Computed values

When substitutional F on the O site (F_O) in NaLi2BO3 in #11 is calculated with the study of a defect in HSE06 (with r²SCAN's lattice and size correction), the HSE06 donor transition level of the dopant below the conduction-band minimum is 1.92 eV, the HSE06 defect acceptor level above the VBM is 4.67 eV and the HSE06 trap depth of the deepest defect level, relative to the nearest band edge is 1.92 eV.

When substitutional Mg on the Li site (Mg_Li) in Li2AlF5 in #63 is calculated with the study of a defect in HSE06 (with r²SCAN's lattice and size correction), the HSE06 donor transition level of the dopant below the conduction-band minimum is 1.47 eV, the HSE06 defect acceptor level above the VBM is 8.56 eV and the HSE06 trap depth of the deepest defect level, relative to the nearest band edge is 1.47 eV.

We ran the study of a defect in HSE06 (with r²SCAN's lattice and size correction) on substitutional F on the O site (F_O) in LaHfTaO6 in #19 and found that its HSE06 donor transition level of the dopant below the conduction-band minimum is 0.49 eV and its HSE06 trap depth of the deepest defect level, relative to the nearest band edge is 0.49 eV.

We ran the study of a defect in HSE06 (with r²SCAN's lattice and size correction) on F on O's site in SbO(PO4) in C2/c and found that its HSE06 donor transition level of the dopant below the conduction-band minimum is 1.06 eV, its HSE06 defect acceptor level above the VBM is 3.88 eV and its HSE06 trap depth of the deepest defect level, relative to the nearest band edge is 1.06 eV.